Computed values

With PBEsol ΔSCF on r2SCAN+rVV10 geometries, we obtain for a Y atom (in C12H14O3Y; bonded to 9 C, and to 2 O of the surface) of the adsorbed product of the step O-Y(MeCp)2* + O3 → O-Y(MeCp)(MeCpO3)* (earlier: Y(MeCp)3 binds at O-H and loses MeCp as MeCpH) on α-cristobalite SiO2 (101) with silanol number αOH = 4.9 nm⁻² (single silanols) (adsorbed at a surface density of 0.61 × 10¹⁴ per cm²) (remark: its lab check passed, but had no case like this; its calibration, in a metal, may not carry over; the product may have lower forms; less sure for a transition metal in a compound) an EB(Y 3d5/2) (adsorbate-free surface E_vac = 0, calibrated to one experimental line) of 162.14 eV.

Calculations on a surface Y atom (bonded to 5 O; 1.6 Å below the adsorbate-free surface's top heavy atom; one of 2 alike) beside the adsorbed product of the step O-H* + AlMe3 → O-AlMe2* + CH4 on hydroxylated (111)-oriented slab of bixbyite Y2O3 with 3.1 bridged OH groups per nm² (adsorbed at a surface density of 0.52 × 10¹⁴ per cm²) with r2SCAN ΔSCF on r2SCAN+rVV10 geometries (remark: its lab check passed, but had no case like this; its calibration, in a metal, may not carry over; the product may have lower forms; less sure for a transition metal in a compound) yield an EB(Y 3d5/2) (adsorbate-free surface E_vac = 0, calibrated to one experimental line) of 160.15 eV.